Calculated properties

1. Y-Pd-Zn compound YPdZn (P$\bar{6}$2m): vdW-DF3-opt2 mean density of states in a window of roughly ±0.2 eV centred on E$_F$ 0.716 states/eV per atom
2. strontium iridium silicide SrIr$_2$Si$_2$ (I4/mmm), (1 0 0) face, 12.3 Å thick layer: LDA mean density of states in a window of roughly ±0.2 eV centred on E$_F$ 0.487 states/eV per atom
3. yttrium rhodium phosphide YRh$_3$P (I4mm): SG4 mean density of states in a window of roughly ±0.2 eV centred on E$_F$ 0.562 states/eV per atom
4. ZrCo2Ni4, (101) film, about 11 Å thick (on the ordered crystal's own axes): HSE06 mean density of states in a window of roughly ±0.2 eV centred on E$_F$ 0.369 states/eV per atom, spin polarization near the Fermi level -20.00 %, largest local spin magnetic moment μ$_{spin}$ 2.307 Bohr magnetons